Computed values

r²SCAN gives MgZnSiO₄ (I2₁2₁2₁, #24) an energy of formation of -2.6 eV/atom.

HSE06 gives Lu₂Ge₂O₇ (C2/m, #12) an energy of formation of -2.7 eV/atom.